First-principles data

formula  space group  case  theory  remark  result
H-terminated Si(110) except at the reaction site  -  reaction BH3(g) → BH2* + H* (dissociative adsorption) at two top atoms that surface each other across a trough (bare Si and bare Si), 1.25 nm² slab cell  HSE06-D3(BJ)//r2SCAN+rVV10  not checked against measurements  E_rxn (product vs. separated reactants) -2.20 eV
gas-phase dissociative ionization e⁻ + ZnMe2(NHMe2) → ZnMe2 + HNMe2⁺ + 2 e⁻  -  -  ωB97M-V//ωB97X-D3(BJ)  not checked against measurements  0 K thermochemical threshold energy 8.57 eV
NH adsorbed on fluorinated monoclinic HfO2(-111), with 18.3 F per nm²  -  coverage 0.76 per nm², intact  RPBE-D3//r2SCAN+rVV10  not checked against measurements; the surface is metastable, as it has a lower form; a bond of the surface opens  E_ads (negative for stable adsorption) -1.92 eV
SiO2(101) surface (α-cristobalite) bearing 4.9 OH/nm² as single silanols  -  reaction O-H* + SiCl4 → O-SiCl3* + HCl (first ligand exchange), 1.63 nm² slab cell  transition-state theory on rev-vdW-DF2//r2SCAN+rVV10  r2SCAN+rVV10 missed its lab check on barriers  log10 k_ads→TS (k in s⁻¹) at 300 °C 3.9; log10 k_ads→TS (k in s⁻¹) at 400 °C 5.0
amorphous InGaZnO_x (In/Ga/Zn molar ratio 3/1/1)  -  H atom (neighbours In at 1.85 Å (which has 4 O), In at 1.87 Å (4 O); nearest O at 2.94 and 2.96 Å) at an O vacancy holding two H (charge 0; as two H on metals; the missing O was bonded to 3 In; nearest metals In at 2.0 Å, In at 2.2 Å, In at 2.5 Å, Zn at 2.6 Å and In at 3.6 Å)  HSE06 on r2SCAN geometries  such values missed their lab check, which had only other elements; a learned potential made the glass  ²H quadrupole coupling C_Q (eQV_zz/h) 0.063 MHz; asymmetry η_Q of the quadrupole coupling tensor 0.32
single Li interstitial in a-C:H with 36% H content  -  q = +1 e, averaged over the simulation cells  r2SCAN  the glass is a bond-switching model  Bader charge of Li in the initial state of the migration 0.90 e; total magnetic moment in the initial state of migration 0 μB; nearest-neighbour distance of Li in the initial state of migration 2.12 Å; glass strain energy at the initial minimum of the migration path 0.06 eV
RuO3(OH)* dissociation into RuO3* and OH* on Ru(10-15)  -  -  optB88-vdW//rev-vdW-DF2  the same calculation in rev-vdW-DF2 missed its lab check  E_a from the adsorbed reactant 0.28 eV
SiHCl2 adsorbate on NbSi2(10-12), Si-terminated  -  -  RPBE//rev-vdW-DF2  the same calculation in rev-vdW-DF2 missed its lab check  formation energy (gas-phase references: HCl, SiH4, H2) -1.56 eV
TiCl4 adsorbed on an aluminum-terminated γ-TiAl(110) slab  -  -  optB88-vdW//rev-vdW-DF2  the same calculation in rev-vdW-DF2 missed its lab check  adsorption energy (negative values indicate binding) -2.50 eV; E_form (ref. Ti(s), HCl(g), H2(g)) -7.56 eV
the gas-phase abstraction Ni(tmeda)Cl2 + H → Ni(tmeda)Cl + HCl  -  tmeda: tetramethylethylenediamine  ωB97X-D3(BJ)  -  first reactant's reacting Ni–Cl bond length 2.21 Å; MBO(Ni–Cl) for the reacting bond in the first reactant 0.83; q(Ni) (Hirshfeld, reactant 1) 0.28 e
a 3-layer stack of GaSe in AbbA CaaC AccA stacking  -  sites lettered from the bottom, anions in capitals  rev-vdW-DF2 with spin-orbit coupling  not checked against measurements  calculated bandgap 1.14 eV
monoclinic ZrO2  P21/c  As at the Zr position, charge 0, spin 1/2, about C1 symmetry, nucleus: As with 4 O at 1.78 to 2.15 Å, part of the defect and with the most spin  HSE06  this charge is never the stable one; the isotropic part lacks core polarization; in a test radical the isotropic part was over 25% off the all-electron value  A_iso(⁷⁵As) 4739 MHz; ⁷⁵As dipolar hyperfine coupling A_dip (A∥ = A_iso + 2A_dip) 96.1 MHz